Computed values

Within DFT-PBEsol, the band of the Si-O stretch of OH bonded to Si (mixed with the motion of the slab's own bonds; 5 modes per cell) at the reacting site after the step O-SiMe3* + Si2Cl6 → O-Si(SiCl3)Cl2* + SiMe3Cl (earlier: SiMe3(NMe2) binds at O-H and loses NMe2 as HNMe2; SiCl3 = trichlorosilyl) on alpha-cristobalite SiO$_{2}$ (101) surface carrying 4.9 × 10¹⁴ single silanols/cm² (simulation cell of 1.6 nm²) (remark: not checked against measurements; the product may have lower forms) is found to have an infrared intensity I$_{⊥}$ (per cell, field perpendicular to the surface plane) of 110 km/mol.